Calculated properties

| formula | system | method | remark | core-level Cu 2p3/2 binding energy (from the Fermi level, calibrated to one measured line) [eV] | core-level Cu 2p3/2 binding-energy shift (relative to the substrate's own line) [eV] |
|---|---|---|---|---|---|
| bare Cu(111) | surface Cu atom (bonded to 9 Cu, and to O of the adsorbate; 0.1 Å above the adsorbate-free surface's top heavy atom; one of 2 alike) beside intact adsorbed Si(nPr)(OMe)3, coverage 0.67 per nm² | RPBE ΔSCF on r2SCAN+rVV10 geometries | its lab check passed, but had no case like this | 932.47 | -0.34 |